We ran r2SCAN on HSE06 geometries on the point defect Te<sub>O</sub> in monoclinic ZrO<sub>2</sub> (charge -1, spin 1/2, on the O site with 3 Zr at a mean 2.09 Å, about C1 symmetry, nucleus: Zr with 7 O at 2.04 to 2.39 Å and 1 Te at 3.41 Å, 4.12 Å from the atom with the most spin) (remark: hardly checked against measurements for such a metal; the orbital term is left out, and may be large; the isotropic part lacks core polarization; in a test radical the isotropic part was over 25% off the all-electron value) and found that its axial ⁹¹Zr hyperfine coupling b (A∥ = a + 2b) is 0.95 MHz.